{"compound": "Hg₄SeTe₃", "space_group": "Pmn2₁, orthorhombic", "system": "neutral Te monovacancy (site 2 of 2), 32-atom cell, μ_i = μ_i(pure element)", "method": "PBEsol", "formation enthalpy [eV]": 1.37}
{"compound": "D022 Al₃V", "system": "Al-site Ta (site 2 of 2), substitution level 1/27", "method": "WC", "DOS within ~0.4 eV of E_F [states/eV per atom]": 0.433}
{"compound": "SbSiV", "space_group": "P4/nmm, tetragonal", "system": "(100) surface plane, 5.3 Å thick film", "method": "HSE12s", "calculated band gap [eV]": 0.00}
{"compound": "MoO₅V", "space_group": "P4/n, tetragonal", "system": "Mo-site Na, substitution level 1/4", "method": "OFR2", "remark": "doubtful: it includes the strain energy of another functional's geometry", "substitutional energy [eV]": 3.81}
{"compound": "Nb", "system": "(001) slab, ~14 Å thick, outermost Nb replaced by Ti", "method": "HSE12", "DOS within ~0.2 eV of E_F [states/eV per atom]": 0.572, "degree of spin polarisation around E_F [%]": 0.78, "highest spin magnetic moment among all atomic sites [μ_B]": 1.417}
{"compound": "Al₃AuPt₂Zr₃", "space_group": "P31m, trigonal", "system": "Pt-site Pd, substitution level 1/6", "method": "HSE06", "DOS within ~0.4 eV of E_F [states/eV per atom]": 0.391}
{"compound": "CaScSe₂", "space_group": "R3̄m, rhombohedral", "system": "(101̄0) surface plane, 3.4 Å thick film", "method": "PBEsol", "work function φ [eV]": 4.03}
{"compound": "Ge₃O₈Sn", "space_group": "Pmmm, orthorhombic", "method": "HLE17", "calculated largest gap near E_F [eV]": 1.490, "calculated E_LUMO − E_HOMO [eV]": 1.490}
{"compound": "AlMnSi", "space_group": "I4mm, tetragonal", "system": "(110) surface plane, 4.2 Å thick film", "method": "r²SCAN", "remark": "doubtful", "work function φ [eV]": 4.25}
{"compound": "AgBaSb", "space_group": "I4₁md, tetragonal", "system": "(100) surface plane, 7.1 Å thick film", "method": "GAM", "remark": "doubtful: it includes the strain energy of another functional's geometry", "surface energy per unit area [J m-2]": 0.60}
{"compound": "Fe2Pt2PdNi", "space_group": "Cm", "system": "(010) surface, 3.8 Å film", "method": "HSE06", "calculated band gap [eV]": 0.00}
{"compound": "CmAs", "space_group": "Fm3̄m, cubic", "system": "(001) surface plane, 11.6 Å thick film", "method": "HISS", "remark": "doubtful: it includes the strain energy of another functional's geometry", "surface energy per unit area [J m-2]": 0.66}
{"compound": "F₆InMoZn", "space_group": "P312, trigonal", "system": "(112̄0) surface plane, 11.0 Å thick film", "method": "N12", "calculated band gap [eV]": 0.94}
{"compound": "As₂GeIn₇N₆", "space_group": "Pmm2, orthorhombic", "system": "distant dopant pair", "method": "PBEsol", "DOS within ~0.4 eV of E_F [states/eV per atom]": 0.121}
{"compound": "CaHgI₂", "space_group": "R3̄m, rhombohedral", "method": "r²SCAN", "remark": "doubtful: it relaxed to a cell whose proportions differ from the given one's by over 8%", "formation energy from the elements [eV per atom]": -1.45}
{"compound": "Ag₄BaZn₄", "space_group": "I4/m, tetragonal", "method": "SG4", "DOS within ~0.2 eV of E_F [states/eV per atom]": 0.376}